First-principles data

rev-vdW-DF2 predicts that Zn_4 on α-cristobalite SiO2(101) with 4.9 F/nm² (lowest-energy geometry found, no chemical reaction with the support) (remark: the same calculation in r2SCAN+rVV10 missed its lab check) has an energy gain per atom on clustering of isolated adatoms (positive if clustering is favorable) of 0.12 eV, a detachment energy of one atom to an isolated adatom of 0.40 eV, an energy per atom relative to the bulk metal of 0.87 eV, an average binding energy per atom of the supported cluster, free-atom reference (positive = bound) of 0.23 eV and a fragmentation energy into adsorbed clusters of 2 and 2 atoms of 0.48 eV.

r2SCAN on r2SCAN+rVV10 geometries gives an N atom (in C2H6N; bonded to 2 C, and to Zr of the surface; N-C 1.43 to 1.45 Å, N-surface Zr 2.13 Å) of the adsorbed product of the step Hf(NMe2)3* → Hf(NMe2)2* + NMe2* (earlier: Hf(NMe2)4 dissociates at its bond to NMe2) on bare, unpassivated (-111) surface of the monoclinic polymorph of ZrO2 (adsorbate coverage of 0.75 per nm²) (remark: the product may have lower forms) a ground-state QTAIM charge of N of -1.28 e, a q_Bader(N) with the core hole (hole charge included) of -1.21 e and a change in adsorbate Bader electron population from the ground state to the core-hole state (overestimates electron transfer) of 0.28.

r2SCAN on HSE06 geometries predicts that N_O–Zr_Hf in polar orthorhombic hafnium oxide (Pca2_1) (charge 0, spin 1/2, on the O site with 3 Hf at a mean 2.10 Å, about C1 symmetry, nucleus: O with 1 Zr at 2.04 Å and 2 Hf at 2.13 to 2.16 Å, 2.68 Å from the atom with the most spin) (remark: the electron may be partly the host's own; in a test radical the isotropic part was over 25% off the all-electron value) has a ¹⁷O A_iso of -15.6 MHz and an anisotropic ¹⁷O hyperfine coupling constant b (A∥ = a + 2b) of -7.86 MHz.

RPBE//rev-vdW-DF2 gives the reaction SiBrI* → SiBr* + I* on Sc/Si-terminated ScSi(010) (axes c < a < b) (remark: not checked against measurements; an adsorbate has partly split) a ΔE_rxn (species adsorbed separately) of -1.48 eV.

r2SCAN+rVV10 gives acetic acid adsorbed on Pt(111), with a quarter layer of O in fcc hollows (2×2) (molecular adsorption, coverage 0.94 nm⁻²) (remark: at best metastable, as a reacted form is lower in r2SCAN+rVV10) an E_def,surf of 0.08 eV, an adsorbate deformation energy of 0.18 eV, an adsorbate-slab interaction energy, excluding deformation energies of -1.16 eV and an adsorption energy contribution from nonlocal vdW correlation of -0.32 eV.

transition-state theory on rev-vdW-DF2//r2SCAN+rVV10 predicts that the etch step (*C)Si(OH)3 + H2O(g) → *CH + Si(OH)4(g) (H2O breaking the last Si-C back bond; once the site has reacted with 2 H2O) on (0001)-oriented 4H-SiC in which every outermost silicon atom carries one hydrogen atom (0.98 nm² surface cell) (remark: r2SCAN+rVV10 missed its lab check on barriers; on the hexagonally stacked one of this polytype's two terraces) has a log10 of the elementary-step rate per free surface site in s⁻¹ from the gas at p = 1 Torr and T = 25 °C of -15.6, a log10 of the elementary-step rate per free surface site in s⁻¹ from the gas at p = 1 Torr and T = 250 °C of -8.0, a log10 of the elementary-step rate per free surface site in s⁻¹ from the gas at p = 1 Torr and T = 600 °C of -3.9, a common logarithm of the rate coefficient in s⁻¹ for crossing the barrier from the adsorbed state at 25 °C of -13.1, a common logarithm of the rate coefficient in s⁻¹ for crossing the barrier from the adsorbed state at 250 °C of -2.2 and a common logarithm of the rate coefficient in s⁻¹ for crossing the barrier from the adsorbed state at 600 °C of 3.6.

r2SCAN ΔSCF gives an O atom (neighbours In at 2.03 Å (which has 5 O), Ga at 2.08 Å (5 O), In at 2.26 Å (6 O), In at 2.33 Å (6 O); 2.65 Å from the defect) at an O vacancy holding one H (charge -1; as H on metal; the missing O was bonded to 2 In and 1 Ga; nearest metals Ga at 1.8 Å, In at 2.0 Å, In at 2.4 Å, In at 3.4 Å and In at 3.5 Å) in amorphous In-Ga mixed oxide with a molar In-to-Ga ratio of 2:1 (remark: not checked against measurements; a learned potential made the glass; it may ionize in a larger cell; metals trap two of the electrons, and in HSE06 such forms are almost never as stable as charge +1; includes a lasting rearrangement of the glass; without the cell's charged background, about 0.2 eV higher per unit of positive charge) a XPS chemical shift ΔEb of the O 1s level relative to its mean in the defect-free film of -0.21 eV.

r2SCAN predicts that V_O defect in the interface region of a-La2O3 on a-HfO2 (layer: amorphous HfO2, distance from interface 2: 4.1 Å, bonded atoms: 3 Hf, Fermi level: VBM of a-La2O3, reference: O2 molecules) (remark: one site in one model; not checked against measurements) has a formation energy of the defect with charge q = +1 of 4.19 eV, a formation energy of the defect with charge q = 0 of 6.68 eV, a formation energy of the defect with charge q = -1 of 10.17 eV and a formation energy of the defect with charge q = -2 of 13.63 eV.

ωB97M-V//ωB97X-D3(BJ) predicts that gaseous Sc(NEtMe)2 (name: bis(ethylmethylamido)scandium) (remark: not checked against measurements) has an IE_ad (rearranged cation structure) of 4.80 eV.

HISS gives interstitial H in amorphous In-Si-O with an In/Si atomic ratio of 14/1 (site average) (remark: a learned potential made the glass; leaves out levels buried in the valence band, so may be too shallow) an EKS(H, occupied) − EC at charge state -1 of -2.28 eV.

BEEF-vdW on rev-vdW-DF2 geometries predicts that an ordered monolayer of the phosphonic acid C6H2F5O3P (R-PO(OH)2 → RPO3H* + ½ H2, R = pentafluorophenyl) on bare (100) surface of TiN (remark: not checked against measurements; a small difference, which magnifies errors) has a ΔE per added molecule (2.80 → 3.20 molecules/nm², ΔE < 0 favorable) of -4.3 eV and a ΔE per added molecule (3.20 → 3.74 molecules/nm², ΔE < 0 favorable) of -1.7 eV.

G₀W₀@r2SCAN + r2SCAN relaxation energies predicts that a W_Si center in Si2CN4 (silicon carbodiimide nitride) (Aea2) (remark: spin-orbit coupling matters here, and is left out; less sure for a partly filled d or f shell; the host's gap may be too narrow; not converged with the cell's size; not checked against measurements) has a transition level ε(2+/+) measured from the VBM of 1.81 eV.